Calculated properties

NdS(100) (Fm-3m) with a Mo(110) (Im-3m) overlayer, coincidence cell 2
functional: r²SCAN+rVV10
work of separation: 2.02 J/m^2
minimum interfacial distance: 2.54 Å
V_CPD: 2.43 eV